## La2GeMoO8 (I-4, no. 82)
r²SCAN results
K/G: 3.99
P-wave velocity V_P: 5.50 km s⁻¹
transverse elastic wave velocity v_t: 2.38 km s⁻¹
average elastic wave velocity v_m: 2.69 km s⁻¹
Debye temperature T_D: 335 K
minimum lattice thermal conductivity κ_min: 1.0 W m⁻¹ K⁻¹

## 2H-YCuO2
r²SCAN results
K/G: 3.52
P-wave velocity V_P: 5.93 km s⁻¹
transverse elastic wave velocity v_t: 2.69 km s⁻¹
average elastic wave velocity v_m: 3.04 km s⁻¹
Debye temperature T_D: 364 K
minimum lattice thermal conductivity κ_min: 1.0 W m⁻¹ K⁻¹

## Cu2VO3(PO4) (Cm, no. 8)
r²SCAN results
K/G: 1.96
P-wave velocity V_P: 5.33 km s⁻¹
transverse elastic wave velocity v_t: 2.94 km s⁻¹
average elastic wave velocity v_m: 3.27 km s⁻¹
Debye temperature T_D: 426 K
minimum lattice thermal conductivity κ_min: 1.2 W m⁻¹ K⁻¹

## KBCF6 (P21/c)
r²SCAN results
K/G: 2.28
P-wave velocity V_P: 3.46 km s⁻¹
transverse elastic wave velocity v_t: 1.82 km s⁻¹
average elastic wave velocity v_m: 2.04 km s⁻¹
Debye temperature T_D: 257 K
minimum lattice thermal conductivity κ_min: 0.71 W m⁻¹ K⁻¹

## Sc3Co2Ga (P4/mmm)
r²SCAN results
remark: metallic, and in good metals electrons carry most of the heat
K/G: 1.45
P-wave velocity V_P: 5.84 km s⁻¹
transverse elastic wave velocity v_t: 3.50 km s⁻¹
average elastic wave velocity v_m: 3.87 km s⁻¹
Debye temperature T_D: 451 K
minimum lattice thermal conductivity κ_min: 1.1 W m⁻¹ K⁻¹

## BaZnMn2F8 (P2/m, no. 10)
r2SCAN+U results
K/G: 3.14
P-wave velocity V_P: 4.15 km s⁻¹
transverse elastic wave velocity v_t: 1.96 km s⁻¹
average elastic wave velocity v_m: 2.21 km s⁻¹
Debye temperature T_D: 269 K
minimum lattice thermal conductivity κ_min: 0.76 W m⁻¹ K⁻¹

## LiCrSi2O6 pyroxene (P21/c, no. 14)
r2SCAN+U results
K/G: 1.35
P-wave velocity V_P: 7.89 km s⁻¹
transverse elastic wave velocity v_t: 4.82 km s⁻¹
average elastic wave velocity v_m: 5.32 km s⁻¹
Debye temperature T_D: 732 K
minimum lattice thermal conductivity κ_min: 2.1 W m⁻¹ K⁻¹

## Ba2YGeS5 (Cmc21)
r2SCAN+rVV10 results
remark: metallic, and in good metals electrons carry most of the heat
K/G: 1.81
P-wave velocity V_P: 4.35 km s⁻¹
transverse elastic wave velocity v_t: 2.45 km s⁻¹
average elastic wave velocity v_m: 2.73 km s⁻¹
Debye temperature T_D: 273 K
minimum lattice thermal conductivity κ_min: 0.58 W m⁻¹ K⁻¹